We ran DFT-r2SCAN on Ti3Tl (I4/mmm) and found that its rigidity modulus is 60 GPa and its Young modulus is 151 GPa. When Sr2MnO4 (I4/mmm) is calculated with r²SCAN+U, the formation energy per atom is -2.74 eV atom⁻¹. We ran r²SCAN, intrinsic part, bands filled at 300 K on hexagonal TaSi2 and found that its r²SCAN intrinsic SHC for a spin current polarized along its flow direction is 170 ħ/e S/cm and its spin Hall conductivity σ_SH from the r2SCAN meta-GGA is 1 ħ/e S/cm. When chalcopyrite LiAlTe2 is calculated with AMSET without the carriers' screening of phonons (r²SCAN's bands fitted to HSE06's, with spin-orbit coupling), the POP share of the total electron scattering rate at 600 K (pure crystal) is 94 %, the thermoelectric power factor (PF) anisotropy ratio, best/worst axis, with electron doping optimised for the best axis (AMSET, T = 600 K) is 1.1, the maximum n-type power factor along the best axis at 600 K (AMSET) is 15.4 μW/(cm K²), the n-type electrical conductivity from AMSET at a carrier density of 10¹⁹ cm⁻³ and T = 600 K is 51 S/cm and the AMSET carrier mobility at an n-type doping level of 10¹⁹ cm⁻³ and T = 600 K is 32 cm²/(V s). When a hexagonal La2O3(01-11) slab is calculated with r²SCAN+rVV10, the E_surf is 0.94 J/m2. We ran DFT-r2SCAN on an AgHgAsO4(1 0 1) slab (Fdd2, no. 43) and found that its E_surf is 0.50 J/m2. When double perovskite Ba2NiMoO6 is calculated with Boltzmann equation in the hybrid HSE06 (remark: without scattering by spins), the ratio of maximum to minimum directional lattice thermal conductivity at 300 K from the Boltzmann transport equation with HSE06 is 1.00, the lattice thermal conductivity along the least conductive direction at 300 K (BTE, HSE06) is 5.81 W m⁻¹ K⁻¹ and the mean phonon thermal conductivity at 300 K from Boltzmann transport with the HSE06 hybrid functional is 5.81 W m⁻¹ K⁻¹. When PrLuSe3 (Cmcm, no. 63) is calculated with DFT-r2SCAN (remark: 4f moments left out), the total magnetic moment per atom is 0.00 μ_B/atom. We ran r²SCAN, with independent particles on Hf2AlC MAX phase (gap: HSE06) and found that its film thickness required to reach an optical density of 3 at 193 nm is 54 nm, its film RI at 193 nm is 1.80 and its extinction coefficient k of the film at 193 nm is 2.00. We ran DFT-r2SCAN on the (100) surface of ThSc4 (Cmmm) and found that its E_surf is 1.27 J/m2. We ran DFT-r2SCAN on Er3Ni2Ga4 (P-6, no. 174) and found that its mean atomic volume is 17.9 A^3/atom. We ran DFT-HSE06 on Ba4SiP4 (P-43n, no. 218) and found that its theoretical min. direct gap is 1.74 eV, its mass density is 4.20 g/cm^3 and its energy above the lowest-energy combination of other phases is -38 meV per atom.